Simulation summary

Crystal & Symmetry & Functional & Result \\
\hline
BaSe & R3m & r2SCAN+rVV10 & effective hole mass parallel to the ab plane 1.5 m_e; m*h,∥c 0.29 m_e \\
HfNi2Si2 & I4/mmm & r2SCAN & avg. Im ε_inter for λ from 800 to 2500 nm 19 \\
LiUF5 & I41/a & r2SCAN+U shifted to the HSE06 gap & refractive index at 589 nm (E ⊥ c) 1.60; refractive index along the c axis at 589 nm 1.58 \\
CrFe & P4/nmm & r2SCAN & Re εr at 633 nm wavelength 9.6; dielectric loss factor ε″ at 633 nm wavelength 33 \\
Ce2HSe2F & P-6m2 & r2SCAN & E_f -2.44 eV atom⁻¹ \\
CaNi4Ga8 & I4/mmm & r2SCAN & Ni quadrupolar coupling magnitude 10.5 MHz; highest Ni NQR frequency 5.29 MHz \\
C12H8N4NiO2 & P2_1/c & HSE06 & calculated Eg (direct) 3.04 eV \\
Sr2Pd5Si3 & Ibam & r2SCAN & product of resistivity and electron mean free path along the least favourable axis 37.6 ×10⁻¹⁶ Ω m² \\